Simulation summary

With DFT (PBEsol), we obtain for a nickel substitutional on magnesium (Ni(Mg)) in Al2MgO4 (Cmcm, #63) (on 1 of 6 sublattice sites) a substitution energy of 4.87 eV.